Simulation summary

We ran r²SCAN+rVV10 on monoclinic Ge$_2$SO$_3$ (#4) and found that its formation energy is -1.4 eV/atom.
We ran SevenNet-l3i5 (machine-learned potential) on orthorhombic HfIr$_2$Ga (#69) and found that its volume is 16 Å³/atom.
When trigonal In$_2$GaAlN$_4$ (#156) is calculated with HSE06 hybrid DFT, the theoretical band gap is 1.5 eV.
We ran AM05 on CoPt2Al4 (R-3m) (-1.2% biaxial strain in the (0001) plane) and found that its density of states within about 0.2 eV of the Fermi level is 0.184 states/eV per atom, its energy relative to the unstrained cell is 4.421 meV/atom and its mean in-plane stress, positive in tension is -4.048 GPa.